Simulation summary

1. CdBi2Se4, sheet, on the lattice of PbBi2Se4: HSE06+D3(BJ) calculated band gap 1.28 eV
2. Sn₅Se₆Te₄ in P3m1: rev-vdW-DF2 density of states within about 0.4 eV of the Fermi level 0.396 states/eV per atom